Calculated properties

Task: estimate the PBEsol result for In$_{5}$PAs$_{4}$(100) surface [Imm2] (4.3 Å film).
Answer: ionisation energy 5.15 eV

Q: What does PBEsol give for CdTiTeO$_{6}$(11$\bar{2}$0) surface [P312] (7.7 Å film)?
A: The electron affinity (EA) is 5.61 eV.